Computed values

Within DFT-r2SCAN, an O atom (bonded to 1 In, 1 Ga and 1 Zn; 2.15 Å from the defect) at interstitial H (charge -1; as a hydroxyl; nearest metals In at 2.5 Å, In at 2.7 Å, Zn at 2.8 Å, In at 2.8 Å and In at 3.1 Å) in amorphous InGaZnO4 of low density (5.24 g/cm³) (remark: such values missed their lab check; a learned potential made the glass; metals trap two of the electrons, and in HSE06 such forms are almost never as stable as charge +1; includes a lasting rearrangement of the glass) is found to have a ¹⁷O quadrupolar coupling constant C_Q of 5.02 MHz and a ηQ of 0.60.